First-principles data

C15 ZrCo2 (space group Fd-3m); r²SCAN0 (remark: in its own antiferromagnetic order); magnetic moment 0.00 μB per atom
KFeO2 (space group Pbca); PBE+D3 (remark: in its own antiferromagnetic order); magnetic moment 0.00 μB per atom
La3S4 (space group No. 220); revPBE; magnetic moment 0.00 μB per atom
BaDy2CuO5 (space group Pnma); HSE06 (remark: in its own antiferromagnetic order; 4f moments left out); magnetic moment 0.00 μB per atom
CoB (space group No. 62); vdW-DF2; magnetic moment 0.00 μB per atom
W10O29 (space group No. 10); LDA; magnetic moment 0.00 μB per atom
Gd(NO3)(OH)2 (space group P21); PBEsol (remark: in its own antiferromagnetic order); magnetic moment 0.00 μB per atom
KYbSiS4 (space group P21); PBE0 (remark: in its own antiferromagnetic order); magnetic moment 0.00 μB per atom
rutile RuO2; PBE0 (remark: in its own antiferromagnetic order); magnetic moment 0.00 μB per atom
BaCoF4 (space group No. 36); PBE (remark: in its own antiferromagnetic order); magnetic moment 0.00 μB per atom
orthorhombic YFeO3; PBE0 (remark: in its own antiferromagnetic order); magnetic moment 0.00 μB per atom
Eu (space group No. 229); r²SCANh (remark: in its own antiferromagnetic order); magnetic moment 0.00 μB per atom
EuCdGeSe4 (space group Ama2); HSE06+D3 (remark: in its own antiferromagnetic order); magnetic moment 0.00 μB per atom
CdCl2-type NiCl2 (space group R-3m); LDA (remark: in its own antiferromagnetic order); magnetic moment 0.00 μB per atom
NaCrSi2O6 (space group C2/c); HSE06; magnetic moment 0.30 μB per atom
Cr3B4 (space group Immm); HSE06+D3 (remark: in its own antiferromagnetic order); magnetic moment 0.00 μB per atom